Computed values

At the r2SCAN level, a Zn atom (bonded to 4 O; 2.86 Å from the defect) at interstitial H (charge -1; as H on metal; nearest metals Zn at 1.8 Å, Zn at 1.8 Å, Zn at 2.6 Å, Zn at 2.8 Å and Zn at 2.8 Å) in amorphous Ga-Zn oxide (Ga:Zn = 1:5) (remark: such values missed their lab check; a learned potential made the glass; usually not the lowest form at this charge) shows a quadrupole coupling C_Q of ⁶⁷Zn of -17.0 MHz and a field-gradient asymmetry η of 0.62. At the LAK on r2SCAN geometries level, a Zn atom (bonded to 4 O; 2.70 Å from the defect) at interstitial H (charge -1; as a hydroxyl; nearest metals Zn at 2.4 Å, Zn at 2.4 Å, Zn at 2.7 Å, Zn at 2.7 Å and Zn at 3.0 Å) in amorphous indium-zinc oxide (1:5 In:Zn) (remark: such values missed their lab check; a learned potential made the glass; it may ionize in a larger cell; metals trap two of the electrons, and in HSE06 such forms are almost never as stable as charge +1; includes a lasting rearrangement of the glass) shows a quadrupole coupling C_Q of ⁶⁷Zn of 26.0 MHz. At the r2SCAN level, a Zn atom (bonded to 4 O; 3.17 Å from the defect) at an O vacancy holding two H (charge 0; as two H on metals; the missing O was bonded to 2 Ga and 1 Zn; nearest metals Zn at 1.7 Å, Ga at 2.3 Å, Ga at 2.3 Å, Zn at 3.4 Å and Ga at 3.4 Å) in amorphous Ga-Zn oxide (Ga:Zn = 1:2) (remark: such values missed their lab check; a learned potential made the glass) shows a quadrupole coupling C_Q of ⁶⁷Zn of -16.8 MHz and a field-gradient asymmetry η of 0.06. According to HSE06 on r2SCAN geometries, a Zn atom (bonded to 3 O and 1 H; to 4 O without the defect; 1.82 Å from the defect) at an O vacancy holding two H (charge 0; as two H on metals; the missing O was bonded to 1 Ga and 2 Zn; nearest metals Ga at 1.8 Å, Zn at 2.0 Å, Zn at 2.1 Å, Zn at 2.8 Å and Zn at 3.7 Å) in amorphous gallium-zinc oxide (1:1 Ga:Zn) (remark: such values missed their lab check; a learned potential made the glass) has a quadrupole coupling C_Q of ⁶⁷Zn of -24.0 MHz.